Computed values

Cd5Se4S (space group P3m1), P on S's site
functional: the study of a defect (r2SCAN+rVV10, against HSE06's band edges)
defect's formation energy in mid-gap, under the growth that favours it: 0.83 eV

monoclinic Bi2AsS2 (space group C2/m)
functional: r2SCAN+D4
shear modulus: 22 GPa
Young's modulus: 54 GPa

cubic V6MnGa(201) slab (space group Pm-3)
functional: r2SCAN
work function: 4.28 eV

ReAl6 (space group Cmcm)
functional: r2SCAN
magnetic moment: 0.00 μB/atom

HfTi3N4 (space group Pm-3m), interstitial F
functional: r2SCAN-L
binding energy of one added F atom: -0.40 eV
volume that one added F atom takes up: 14.5 Å³
change of the cell's net moment with one F atom added: 0.00 μB

tetragonal ScCo2Ni2InSn2(100) slab (space group P-4m2), slab: large
functional: r2SCAN
adsorption energy of S by r2SCAN: -3.28 eV

tetragonal Cr4Re(310) slab (space group I4/m)
functional: RPBE
adsorption energy of H by RPBE: -0.77 eV
adsorption energy of OH by RPBE: -1.39 eV
adsorption energy of H less that of OH by RPBE: 0.62 eV

monoclinic PtSnO4(20-1) slab (space group P2/m)
functional: r2SCAN
remark: may be polar
surface energy: 1.53 J/m2

Zr5N6 (space group C2/m), (10-1) surface
functional: LDA
surface energy: 1.49 J/m2

zinc-blende InP(110) slab
functional: r2SCAN
surface energy: 0.72 J/m2
measured: surface energy = 0.86 J/m² ((110) face, fracture surface energy)

Sc3CoGe2 (space group Pnma)
functional: r2SCAN
bulk modulus: 89 GPa

hexagonal WRh3 (space group P63/mmc)
functional: r2SCAN
density: 14.56 g/cm³
energy above competing phases: -47 meV/atom
cohesive energy: 6.35 eV/atom
states at Fermi level: 0.77 per eV per atom

BeTe (space group F-43m), (110) surface, atoms: as cut
functional: r2SCAN+rVV10
semilocal ionisation energy: 5.06 eV
semilocal electron affinity: 2.75 eV

HoCu3Fe4O12 (space group Im-3)
functional: r2SCAN
formation energy: -1.59 eV/atom

chalcopyrite TlCuS2 (space group I-42d)
functional: r2SCAN+rVV10
elongation of the equilibrium shape: 1
flatness of the equilibrium shape: 1.02
mean surface energy of the equilibrium shape: 0.56 J/m²
formation energy of a 5 nm particle: -0.221 eV per atom
sphericity of the equilibrium shape: 0.98
share of the equilibrium shape on {001}: 3 %

orthorhombic NdFe5Ga7 (space group Imm2)
functional: r2SCAN
remark: 4f moments left out
magnetic moment: 0.92 μB/atom